DFT results

formula & symmetry & case & theory & result & expt. \\
\hline
orthorhombic In₃GaBr₄ & #25 & - & r2SCAN+rVV10 & calculated density 5.08 g/cm³; decomposition energy (negative if stable) 40 meV per atom; cohesive energy per atom 2.80 eV/atom & - \\
monoclinic LiMnSn₂S₆ & #12 & - & DFT-PBE & calculated density 3.72 g/cm³; cohesive energy per atom 3.62 eV/atom; total density of states (TDOS) at E_F 0.15 per eV per atom & - \\
hexagonal TmInF₆ & #174 & - & DFT-r2SCAN & volume per atom 12.2 Å3/atom & - \\
Tl2HfO2F2 & P-3m1 & - & DFT-HSE06 & calculated E_gap 2.62 eV & - \\
cubic ScTaO₄ & #216 & - & DFT-HSE06 & volume per atom 28.3 Å3/atom & - \\
trigonal RbNa₅As₂ & #164 & - & r2SCAN+rVV10 & formation energy from the elements -0.49 eV/atom & - \\
K2BaSnTe4 & I-42m & - & DFT-HSE06 & calculated smallest direct band-gap energy E_g,dir 1.63 eV & - \\
CsLa2CuSe4 & Cmcm & gap: HSE06 & the Bethe-Salpeter equation (on r2SCAN's bands) & S_1 exciton binding energy (BSE) 0.230 eV; singlet–triplet energy gap ΔE_ST 11.1 meV & - \\
CsRbSn2I6 & Fm-3m & - & HSEsol & net magnetization 0.00 μB per atom & - \\
orthorhombic Al₂SiCN₂ & #36 & - & DFT-r2SCAN & calculated density 3.25 g/cm³; decomposition energy (negative if stable) 38 meV per atom; cohesive energy per atom 5.99 eV/atom & - \\
MnNi4H4 & I4/m & - & DFT-r2SCAN & net magnetization 0.47 μB per atom & - \\
hexagonal CoH & #194 & - & DFT-PBE & calculated density 7.82 g/cm³; decomposition energy (negative if stable) 50 meV per atom; cohesive energy per atom 3.60 eV/atom; total density of states (TDOS) at E_F 0.82 per eV per atom & - \\
rhombohedral Ti₃TaC₂N₂ & #166 & - & DFT-r2SCAN & B_0 295 GPa & - \\
trigonal U₉C₃P₂S₄ & #164 & - & DFT-r2SCAN & formation energy from the elements -1.15 eV/atom & - \\
orthorhombic AlF₃ & #65 & - & DFT-r2SCAN & calculated density 2.81 g/cm³; decomposition energy (negative if stable) 50 meV per atom; cohesive energy per atom 5.38 eV/atom & AlF3 (R-3c): density = 3.07 g/cm³ (288 to 298 K), cohesive energy = 2067.5 kJ/mol (298 K, standard enthalpy of atomisation) \\
U5O13 & Pbam & - & r2SCAN+U & energy of the lowest non-ferromagnetic order relative to the ferromagnetic state -12 meV per magnetic atom & - \\